First-principles data

r²SCAN run on InGaZnO4 in P2/m, Li on Zn's site, with its cations ordered, net spin 1 μB at charge 0 and 0 μB at charge -1 (remark: depends on the cell's size; from an extrapolated curve; such barriers missed their lab check, and real ones can be far lower) finished: classical capture barrier from the configuration-coordinate curves (electron capture at charge 0) = 1.08 eV, Marcus capture barrier (electron capture at charge 0) = 1.63 eV, classical capture barrier from the configuration-coordinate curves (hole capture at charge -1) = 0.03 eV, Marcus capture barrier (hole capture at charge -1) = 0.04 eV
CCSD(T)//ωB97X-D3(BJ) run on gas-phase dissociative electron attachment e⁻ + SiHMe2 → SiHMe⁻ + CH3 (remark: not checked against measurements) finished: thermochemical threshold energy at 0 K = 1.99 eV
transition-state theory on r2SCAN+rVV10 run on non-crystalline Si3N4 with 4.3 surface NH2 and 4.3 surface NH per square nanometer, reaction [C4H7O2]* + Hf(NMe2)4 → NMe2* + [C4H7O2]Hf(NMe2)3 (Hf(NMe2)4 = tetrakis(dimethylamido)hafnium) at a full inhibitor layer of butanoic acid (bound by nPrCOOH + NH2* → C4H7O2* + NH3; 4.3 per nm²), less one molecule per cell,, lateral cell area 1.16 nm², under 10 Pa of gas (remark: not checked against measurements; a higher saddle may lie on the way; its edge-sharing tetrahedra may be unusually reactive; one patch of a glass that a learned potential made; the slab has a lower form; with estimated vibrations) finished: log10 of the prefactor of the reaction from the adsorbed state in s⁻¹ (250 °C) = 8.6, log10 of the rate constant of the reaction from the adsorbed state in s⁻¹ (250 °C) = -19.6
HSE06 run on rutile magnesium difluoride in P4_2/mnm, No. 136, O substituting for F (O_F) (remark: not checked against measurements) finished: zero phonon line (hole capture at charge -1) = 5.18 eV, relaxation energy (hole capture at charge -1) = 1.82 eV, mean phonon energy (hole capture at charge -1) = 63 meV, lower bound on the Huang Rhys factor (hole capture at charge -1) = 28.7, classical barrier to nonradiative capture (hole capture at charge -1) = 1.56 eV, emission peak if radiative (hole capture at charge -1) = 3.36 eV
r2SCAN+rVV10//rev-vdW-DF2 run on Ru(EtCp)2 adsorbed on Ru(0001) precovered with 7.5 O per nm², periodic surface cell of 1.59 square nanometres (remark: the same calculation in rev-vdW-DF2 missed its lab check on clean surfaces) finished: adsorption energy (negative if bound) = -1.63 eV, change in adsorption energy from the clean surface (positive if weaker) = 0.21 eV
rev-vdW-DF2 run on SiBr* on Si-terminated C54-TiSi2(111) precovered with 17.6 Si*/nm², periodic surface cell of 1.36 square nanometres (remark: the surface itself rearranges; the layer rearranges into a lower form than its reference; the layer has a lower arrangement that the search missed; the search may have missed a lower arrangement of the layer) finished: net Bader charge on the adsorbate = -0.14 e, work function change on adsorption = 0.25 eV, highest harmonic wavenumber of the adsorbate = 397 cm-1
r2SCAN+rVV10 with PBEsol's Born charges and ε∞ run on rutile TiO2 codoped with 1 Al_Ti and 1 F_O per 8 f.u., lowest-energy configuration found, (001) film under -2% biaxial strain, space group Cm, ideal rutile axes with a ≤ b, single domain at 0 K and constant strain (remark: this method missed its lab check; undoped rutile TiO2 comes out much too soft) finished: permittivity between fields of ±1 MV/cm (normal to the film) = 95.0, polarization induced by 1 MV/cm (normal to the film, in the stiffer sense) = 8.04 μC/cm², energy density stored at 1 MV/cm (normal to the film, in the stiffer sense) = 3.92 J/cm³
r2SCAN on HSE06 geometries run on monoclinic ZrO2 in P21/c, Ti on Zr's site, charge +1, spin 1/2, about C1 symmetry, nucleus: O with 3 Zr at 2.05 to 2.14 Å, 2.74 Å from the atom with the most spin (remark: a lower, rearranged state exists; in a test radical the isotropic part was over 25% off the all-electron value) finished: isotropic ¹⁷O hyperfine coupling a = -4.21 MHz, axial ¹⁷O hyperfine coupling b (A∥ = a + 2b) = -5.54 MHz
r2SCAN ΔSCF on r2SCAN+rVV10 geometries run on hydroxylated α-Al2O3(0001), with 15.3 bridging OH per nm², O atom (bonded to C and Hf; one of 4 alike) of intact adsorbed Hf(OiPr)4, coverage 0.73 per nm² (remark: its lab check passed, but had no case like this) finished: core-level O 1s binding energy (from the vacuum level of the adsorbate-free surface, calibrated to one measured line) = 535.65 eV, core-level O 1s binding-energy shift (relative to the substrate's own line) = 1.41 eV, initial-state part of the O 1s shift (relative to the substrate's own line) = 1.45 eV, final-state (screening) part of the O 1s shift (relative to the substrate's own line) = -0.04 eV
r2SCAN+rVV10 run on hydrogenated amorphous silicon carbonitride (SiCN:H) with 39% H (modelled as Si36N22C28H54), reaction Si-H + HBr → Si-Br + H2 of one molecule with one Si-H bond, at one 1.5 Å bond picked as typical, with the attacked Si bonded to 1 H, 1 N and 2 C, and the leaving H to 1 Si, with the molecule beside it, before it reacts (remark: the glass is a bond-switching model) finished: Bader charge of the attacked Si = 2.77 e, Bader charge of the leaving H = -0.67 e, Bader charge of the molecule's Br = -0.22 e, Bader charge of the transferred H = 0.19 e
LAK with a full core hole on r2SCAN geometries run on amorphous multicomponent oxide with In, Ga and Zn cations in a mole ratio of 1:2:1, O atom (neighbours In at 2.05 Å (which has 5 O), In at 2.11 Å (5 O), In at 2.14 Å (4 O); 3.02 Å from the defect) at an O vacancy (charge 0; the missing O was bonded to 1 In and 2 Ga; nearest metals In at 1.6 Å, Ga at 1.7 Å, Ga at 2.9 Å, In at 3.1 Å and Zn at 3.4 Å), smeared by 1 eV, energy axis anchored to the peak position measured for ZnO (remark: such values missed their lab check; a learned potential made the glass; includes a lasting rearrangement of the glass) finished: onset of the O K-edge absorption (where the cross-section reaches 0.25 Mb) = 530.85 eV, centroid of the O K-edge absorption (over 528 to 548 eV) = 538.44 eV, peak energy of the O K-edge absorption (1st of 4 peaks) = 532.0 eV, peak energy of the O K-edge absorption (2nd of 4 peaks) = 534.0 eV, peak energy of the O K-edge absorption (3rd of 4 peaks) = 538.1 eV, peak energy of the O K-edge absorption (4th of 4 peaks) = 539.8 eV
B3LYP-D4/C-PCM run on aqueous Si(GeH3)3-GeH3, before any attack on the bond shown by the dash finished: Si-Ge distance (bond to the leaving group) = 2.390 Å
ωB97X-D3(BJ) run on gaseous c-Si6H12⁻, doublet, anion of: cyclohexasilane finished: shortest Si-H bond length = 1.495 Å, longest Si-H bond length = 1.528 Å, shortest Si-Si bond length = 2.327 Å, longest Si-Si bond length = 2.411 Å
PBEsol run on non-polar orthorhombic (Pbcn) HfO2 with Ce on 12.5% of the cation sites, with the dopants filling adjacent cation planes in turn, normal to the polar phase's a axis, no external stress, supercell composition Hf28Ce4O64 (remark: not checked against measurements) finished: energy relative to the polar Pca21 phase = 69.4 meV per formula unit
B2GP-PLYP-D3(BJ)//ωB97X-D3(BJ) run on gas-phase dissociative electron attachment e⁻ + Cu(OH)(Me-amd) → Cu(OH) + Me-amd⁻, Me-amd: N,N'-dimethylacetamidinato (remark: not checked against measurements) finished: thermochemical threshold energy at 0 K = 0.46 eV
r2SCAN on r2SCAN+rVV10 geometries run on clean monoclinic HfO2(-111) surface, surface Hf atom (bonded to 6 O, and to F of the adsorbate; 1.3 Å below the adsorbate-free surface's top heavy atom; one of 2 alike) beside intact adsorbed WF6, coverage 0.76 × 10¹⁴ cm⁻² (remark: at best metastable, as a reacted form is lower) finished: Bader charge of Hf (ground state) = 2.68 e, Bader charge of Hf (with the core hole, counting its charge) = 2.83 e, range of the initial-state Hf 4f7/2 shifts over the like atoms (highest less lowest) = 0.17 eV